According to r2SCAN with spin–orbit coupling, n-type conduction in V2WO8 (space group Cm, #8) has a S at carrier concentration 1e+18 cm⁻³ and T = 300 K of -608 uV/K, a S at carrier concentration 1e+19 cm⁻³ and T = 300 K of -411 uV/K, a S at carrier concentration 1e+20 cm⁻³ and T = 300 K of -222 uV/K and a S at carrier concentration 1e+21 cm⁻³ and T = 300 K of -72 uV/K.

According to r2SCAN, Bi3InO6 (space group R-3, #148) has a low-frequency dielectric constant of 24.0.

At the r2SCAN and PBEsol+U level, manganese gallium selenide (space group I-42m, #121) shows a wavenumber of the most intense infrared band of 216 cm⁻¹, a highest infrared intensity among the vibrational modes of 673 km/mol, a total IR intensity of 1359 km/mol and a largest ωLO among the polar modes of 289 cm⁻¹.

According to r2SCAN+U, BaCo(SO4)2 (space group P-1, #2) has a single-axis rms displacement u_rms (Ba, 298 K) of 0.121 Å, a single-axis rms displacement u_rms (Co, 298 K) of 0.099 Å, a single-axis rms displacement u_rms (S, 298 K) of 0.093 Å and a single-axis rms displacement u_rms (O, 298 K) of 0.127 Å.

At the r2SCAN+rVV10 level, AgInGeTe4 (space group I-4, #82) shows a vibrational free energy F_vib at T = 50 K of 19 meV per atom, a vibrational free energy F_vib at T = 100 K of 11 meV per atom, a vibrational free energy F_vib at T = 200 K of -19 meV per atom, a vibrational free energy F_vib at T = 298 K of -60 meV per atom, a vibrational free energy F_vib at T = 600 K of -231 meV per atom and a vibrational free energy F_vib at T = 1000 K of -518 meV per atom.

According to r2SCAN, RhO2 (space group P42/mnm) (remark: may be too low, without LO-TO splitting) has a phonon cutoff frequency of 734 cm⁻¹.

According to r2SCAN+rVV10, Ba2Ca2P2O (space group I4/mmm, #139) has a vibrational free energy F_vib at T = 50 K of 33 meV per atom, a vibrational free energy F_vib at T = 100 K of 30 meV per atom, a vibrational free energy F_vib at T = 200 K of 11 meV per atom, a vibrational free energy F_vib at T = 298 K of -18 meV per atom, a vibrational free energy F_vib at T = 600 K of -150 meV per atom and a vibrational free energy F_vib at T = 1000 K of -384 meV per atom.

According to r2SCAN with spin–orbit coupling, n-type conduction in CuSi2P3 (space group Cc, #9) (remark: The undoped crystal's own electrons and holes change the coefficient by 10 μV/K or more up to 10¹⁸ per cm³ at 600 K and up to 10¹⁹ at 900 K, and the second set's often at heavier doping and lower temperature too. Those values hang on the gap, and on giving electrons and holes the same relaxation time. r2SCAN usually makes a gap too narrow. HSE06 gives these bands a gap of 0.98 eV) has a S at carrier concentration 1e+18 cm⁻³ and T = 300 K of -465 uV/K, a S at carrier concentration 1e+19 cm⁻³ and T = 300 K of -270 uV/K, a S at carrier concentration 1e+20 cm⁻³ and T = 300 K of -111 uV/K and a S at carrier concentration 1e+21 cm⁻³ and T = 300 K of -36 uV/K.